1. iron(II) nitrate (Fe(NO3)2) (space group P2_1/c): r²SCAN+U+rVV10 bulk modulus 39 GPa